Si(111):H with one H on every atop site, band of the C-C stretch of CH3 bonded to C (mixed with the rock of CH3 bonded to C; the higher in wavenumber of 2 such; 3 modes per cell) at the reacting site after the step Si-H* + Hf(NEtMe)4 → Si-Hf(NEtMe)3* + HNEtMe, slab model with a cell area of 1.2 nm² by GGA-PBEsol (remark: not checked against measurements; the product may have lower forms) -> integrated IR absorption intensity per cell, polarised along the surface normal 1.2 km/mol
amorphous SiO2 with 4.1 OH per nm², band of the bend of OH bonded to Si (mixed with the Si-O stretch of O bonded to Hf and Si; Si-O stretch of OH bonded to Si; the higher in wavenumber of 2 such; one mode per cell) at the reacting site after the step O-H* + (O)2Hf(C5H5)(NMe2)* → (O)3Hf(C5H5)* + HNMe2 (earlier: HfCp(NMe2)3 binds at O-H and loses NMe2 as HNMe2, then the grafted group loses NMe2 as HNMe2 to another O-H), 1.5 nm² cell by rev-vdW-DF2 (remark: not checked against measurements; one small patch, and a learned potential made the glass; the product may have lower forms) -> integrated IR absorption intensity per cell, polarised along the surface normal 370 km/mol
β-Si3N4(0001) functionalized with NH2 at 6.0/nm² and NH at 6.0/nm², band of the antisymmetric C-H stretch of CH3 bonded to N (mixed with the antisymmetric C-H stretch of CH3 bonded to C; the higher in wavenumber of 2 such; 2 modes per cell) at the reacting site after the step N-H* + Mo(NtBu)2(NMe2)2 → N-Mo(NtBu)2(NMe2)* + HNMe2, slab model with a cell area of 1.5 nm² by rev-vdW-DF2 (remark: not checked against measurements; the product may have lower forms) -> integrated IR absorption intensity per cell, polarised along the surface normal 7.0 km/mol
Ir(111) with no preadsorbed species, band of the antisymmetric C-H stretch of CH3 bonded to C (2 modes per cell) at the reacting site after the step Ru(EtCp)2 → C14H17Ru* + H* (Ru(EtCp)2 dissociates at a C-H bond of an ethyl's CH3), slab model with a cell area of 1.0 nm² by rev-vdW-DF2 (remark: not checked against measurements; the product may have lower forms) -> integrated IR absorption intensity per cell, polarised along the surface normal 4.7 km/mol
amorphous InGaZnO4 surface with 6.9 OH groups per nm², band of the bend of OH bonded to Ga and In (the highest in wavenumber of 5 such; one mode per cell) at the reacting site after the step O-SiH2(NEt2)* + H2O → O-SiH2(OH)* + HNEt2 (earlier: SiH2(NEt2)2 binds at O-H and loses NEt2 as HNEt2), slab model with a cell area of 1.2 nm² by rev-vdW-DF2 (remark: not checked against measurements; one small patch, and a learned potential made the glass; the product may have lower forms) -> integrated IR absorption intensity per cell, polarised along the surface normal 4.8 km/mol
Mo(110) with no preadsorbed species, band of the antisymmetric deformation of CH3 bonded to O (2 modes per cell) at the reacting site before the step OMe* + H* → MeOH (earlier: MeOH dissociates at a bond to H), slab model with a cell area of 1.1 nm² by r2SCAN+rVV10 (remark: not checked against measurements) -> integrated IR absorption intensity per cell, polarised along the surface normal 0.2 km/mol
Ru(0001) with no preadsorbed species, band of the antisymmetric C-H stretch of CH3 bonded to C (2 modes per cell) at the reacting site after the step EtSH → SEt* + H* (EtSH dissociates at a bond to H), slab model with a cell area of 1.0 nm² by rev-vdW-DF2 (remark: not checked against measurements; the product may have lower forms) -> integrated IR absorption intensity per cell, polarised along the surface normal 5.9 km/mol
bare GaN(10-10) surface with no adsorbates, band of the antisymmetric Ga-N stretch of N bonded to three Ga and Mo (the 3rd highest in wavenumber of 3 such; one mode per cell) at the reacting site after the step MoO2Cl2 → MoO2Cl* + Cl*, slab model with a cell area of 1.0 nm² by GGA-PBEsol (remark: not checked against measurements; the product may have lower forms) -> integrated IR absorption intensity per cell, polarised along the surface normal 11 km/mol
AlN(10-10), with one NH2 on each top Al and one H on each top N, band of the wag of NH2 bonded to Al (mixed with the rock of NH2 bonded to Al; the higher in wavenumber of 2 such; one mode per cell) at the reacting site after the step N-H* + HfCl4 → N-HfCl3* + HCl, 0.9 nm² cell by GGA-PBEsol (remark: not checked against measurements; the product may have lower forms; rough, from few k-points) -> in-plane IR intensity per cell (x + y) 67 km/mol
W(110) with no preadsorbed species, band of the symmetric W-F stretch of F bonded to two W (mixed with the W-F stretch of F bonded to Mo and W; one mode per cell) at the reacting site after the step MoF6 → MoF5* + F*, slab model with a cell area of 1.1 nm² by GGA-PBEsol (remark: not checked against measurements; the product may have lower forms) -> integrated IR absorption intensity per cell, polarised along the surface normal 1.2 km/mol
OH-terminated α-Al2O3(0001) with 15.3 bridging OH nm⁻², band of the Hf-O stretch of O bonded to two Al and Hf (mixed with the Al-O stretch of O bonded to two Al and Hf; one mode per cell) at the reacting site after the step O-HfCl3* + H2O → O-HfCl2(OH)* + HCl (earlier: HfCl4 binds at O-H and loses Cl as HCl), slab model with a cell area of 1.4 nm² by GGA-PBEsol (remark: not checked against measurements; the product may have lower forms; rough, from few k-points) -> in-plane IR intensity per cell (x + y) 240 km/mol
TiN(111) with one monolayer of O continuing the lattice at the next N sites, every third O carrying H, band of the O-H stretch of hydrogen-bonded OH bonded to three Ti (the higher in wavenumber of 2 such; one mode per cell) at the reacting site after the step O-H* + MoO2Cl2 → O-MoO2Cl* + HCl, slab model with a cell area of 0.9 nm² by r2SCAN+rVV10 (remark: not checked against measurements; an idealized termination; the product may have lower forms) -> integrated IR absorption intensity per cell, polarised along the surface normal 9.1 km/mol
hydroxylated hexagonal La2O3(0001) at a coverage of 10.0 OH per nm², band of the O-H stretch of OH bonded to three La (one mode per cell) at the reacting site after the step O-H* + HfCl4 → O-HfCl3* + HCl, slab model with a cell area of 1.2 nm² by GGA-PBEsol (remark: not checked against measurements; one of several forms of this termination; the product may have lower forms) -> integrated IR absorption intensity per cell, polarised along the surface normal 19 km/mol
4H-SiC(0001):OH (1 OH per top Si), band of the O-H stretch of hydrogen-bonded OH bonded to Si (the 3rd highest in wavenumber of 3 such; one mode per cell) at the reacting site after the step O-H* + HfCl4 → O-HfCl3* + HCl, slab model with a cell area of 1.0 nm² by GGA-PBEsol (remark: not checked against measurements; an idealized termination; the product may have lower forms) -> integrated IR absorption intensity per cell, polarised along the surface normal 250 km/mol
amorphous HfO2 with 6.7 OH per nm², band of the symmetric Hf-O stretch of OH bonded to two Hf (mixed with the Hf-O stretch of OH bonded to Hf; one mode per cell) at the reacting site before the step O-H* + HfCl4 → O-HfCl3* + HCl, 1.2 nm² cell by r2SCAN+rVV10 (remark: not checked against measurements; one small patch, and a learned potential made the glass; less sure, as it couples to atoms that were held) -> integrated IR absorption intensity per cell, polarised along the surface normal 15 km/mol